Simulation summary

According to HSE03+SOC, the (100) face of ZrNi2Cu (space group I4/mmm) (5.7 Å thick film) (remark: doubtful: it includes the strain energy of another functional's geometry) has a surface energy γ of 2.06 J/m2.

According to hybrid DFT (HSE06), the (11-20) face of Pb4SSe2Te (space group R3m) (4.3 Å thick film) has a surface energy γ of 0.17 J/m2.

According to DFT (r2SCAN), the (010) face of SrY2Te4 (space group Cmcm) (14.2 Å thick film) has a surface energy γ of 0.97 J/m2.

According to r²SCAN+SOC, the (100) surface of Pt2Cu (space group Cmcm) (5.6 Å film) (remark: doubtful: it includes the strain energy of another functional's geometry) has a surface energy γ of 2.04 J/m2.

At the r²SCAN+D3(BJ)-ATM level, the (010) surface of Ca4AuAgN2 (space group Amm2) (7.0 Å film) shows a surface energy γ of 1.31 J/m2.

According to DFT (r2SCAN), the (100) surface of TaCoNi (space group I4mm) (4.7 Å film) (remark: doubtful: it includes the strain energy of another functional's geometry) has a surface energy γ of 3.05 J/m2.

According to WC, the (100) face of MnZn2N3 (space group Cmc21) (9.4 Å thick film) (remark: not the ground state; doubtful: it includes the strain energy of another functional's geometry) has a surface energy γ of 1.30 J/m2.

According to hybrid DFT (HSE06), the (11-20) face of ZnHfN2 (space group P3m1) (6.5 Å thick film) has a surface energy γ of 1.57 J/m2.

At the DFT (PBEsol) level, the (11-20) surface of In2Ga2P3As (space group P3m1) (4.0 Å film) shows a surface energy γ of 0.50 J/m2.

At the HSEsol+SOC level, the (110) face of PtAuAgZn (space group P4mm) (8.1 Å thick film) (remark: doubtful: it includes the strain energy of another functional's geometry) shows a surface energy γ of 1.49 J/m2.

According to BEEF-vdW, the (001) face of NiB (space group Pnma) (11.8 Å thick film) (remark: doubtful: it includes the strain energy of another functional's geometry) has a surface energy γ of 1.95 J/m2.

According to SCAN, the (10-11) face of MgBe2P2 (space group P-3m1) (14.0 Å thick film) (remark: doubtful: it includes the strain energy of another functional's geometry) has a surface energy γ of 0.62 J/m2.

At the SOGGA level, the (110) face of CrN (space group I4/m) (15.9 Å thick film) (remark: doubtful: it includes the strain energy of another functional's geometry) shows a surface energy γ of 1.48 J/m2.

According to EAM (force field), the (11-20) surface of CoPtNi3 (space group R3m) (6.4 Å film) has a surface energy γ of 2.27 J/m2.

According to DFT (PBEsol), the (11-20) surface of Hf2Ta2C3 (space group R3m) (4.8 Å film) has a surface energy γ of 3.44 J/m2.

According to rev-vdW-DF2, the (11-20) surface of CaAuAs (space group P-6m2) (6.5 Å film) (remark: doubtful: it includes the strain energy of another functional's geometry) has a surface energy γ of 0.89 J/m2.

According to hybrid DFT (HSE06), the (100) face of Pb2FeTaO6 (space group I4/m) (8.4 Å thick film) (remark: not the ground state) has a surface energy γ of 0.99 J/m2.

At the DFT (LDA) level, the (001) face of RuGa2 (space group Fddd) (8.7 Å thick film) (remark: doubtful: it includes the strain energy of another functional's geometry) shows a surface energy γ of 2.10 J/m2.

At the optB86b-vdW level, the (100) face of YCoGe2 (space group Cmcm) (10.2 Å thick film) (remark: doubtful: it includes the strain energy of another functional's geometry) shows a surface energy γ of 1.59 J/m2.

At the hybrid DFT (HSE06) level, the (100) face of Pt3Cu4 (space group I4/mmm) (5.5 Å thick film) (remark: doubtful: it includes the strain energy of another functional's geometry) shows a surface energy γ of 1.70 J/m2.

At the hybrid DFT (HSE06) level, the (100) face of CaAl4 (space group I4/mmm) (6.4 Å thick film) (remark: doubtful: it includes the strain energy of another functional's geometry) shows a surface energy γ of 0.91 J/m2.

According to hybrid DFT (HSE06), the (110) surface of Ca2LaY (space group P4mm) (5.3 Å film) (remark: doubtful: it includes the strain energy of another functional's geometry) has a surface energy γ of 0.62 J/m2.

At the PET-MAD-S 1.6 (machine-learned potential) level, the (10-11) face of Mo2Al (space group P-3m1) (11.0 Å thick film) shows a surface energy γ of 2.87 J/m2.

At the PET-OMat-S (machine-learned potential) level, the (10-11) face of Ta7Ir6 (space group R-3m) (13.4 Å thick film) shows a surface energy γ of 2.60 J/m2.

According to PET-OMat-S (machine-learned potential), the (010) surface of V5Co (space group Cmmm) (12.2 Å film) has a surface energy γ of 2.92 J/m2.

According to PET-OMAD-S (machine-learned potential), the (11-20) face of IrCu3Al6 (space group P3m1) (8.3 Å thick film) has a surface energy γ of 1.36 J/m2.

According to hybrid DFT (HSE06), the (001) face of TaRh2 (space group Pnma) (16.5 Å thick film) (remark: doubtful: it includes the strain energy of another functional's geometry) has a surface energy γ of 2.46 J/m2.

At the DFT (LDA) level, the (110) surface of CaTiF6 (space group Fm-3m) (11.6 Å film) (remark: doubtful: it includes the strain energy of another functional's geometry) shows a surface energy γ of 0.59 J/m2.

At the MACE-MPA-0 (machine-learned potential) level, the (110) face of HfZrMoIr (space group F-43m) (6.9 Å thick film) shows a surface energy γ of 2.21 J/m2.

According to DFT (LDA), the (11-20) face of In2Al2AsSb3 (space group P3m1) (6.6 Å thick film) (remark: doubtful: it includes the strain energy of another functional's geometry) has a surface energy γ of 0.61 J/m2.

At the PET-OMat-S (machine-learned potential) level, the (110) face of Al2PSb (space group Pmc21) (10.6 Å thick film) shows a surface energy γ of 0.54 J/m2.

At the DFT (LDA) level, the (10-10) surface of TaReSi (space group P-62m) (17.8 Å film) (remark: doubtful: it includes the strain energy of another functional's geometry) shows a surface energy γ of 2.92 J/m2.